Computed values

## ZnCr2Te4 [Fd-3m], at 300 K
r2SCAN+rVV10 results
frequency below which heat is carried in 100 nm grains (50%): 51 cm-1
frequency below which heat is carried in 100 nm grains (90%): 95 cm-1